Calculated properties

Formula  Symmetry  System  Functional  Calculated band gap [eV]  lab value
orthorhombic La3FeO6  Cmc21  spin-unpolarized  optB88-vdW  0.00  -
orthorhombic ordered In0.4Ga0.6P  Imm2  biaxially strained by +0.8% in the (100) plane  r2SCAN+D4  1.47  In0.4Ga0.6P (alloy, F-43m): optical gap = 1.85 eV (approximate, 3.5-4 nm film made by ion implantation on GaP(111), optical absorption)
Co2Mg3  P-3m1  on the lattice of Co2In3  HSE06  0.00  -
tetragonal ordered Sn0.5Ge0.5Se2  P-42c  -  r2SCAN0  2.06  -